Compound & Case & Functional & Remark & Energy change on moving the solute from a substitutional site in bulk MoSi$_2$ to the segregation site [eV] \\
\hline
P substituting for Mo at the (112)[1-10] symmetric tilt grain boundary in C11b MoSi2 & substituting on the most open Mo site, one solute atom per 0.82 nm² & r2SCAN meta-GGA & not checked against measurements; the solute relaxes over 1 Å off that site & -2.63 \\